ZrCl (zirconium monochloride) [R-3m, #166], (0001)-oriented surface, slab: large
functional: the study of adsorption in BEEF-vdW (on RPBE's structures)
BEEF-vdW ensemble standard deviation of the OOH adsorption energy: 0.28 eV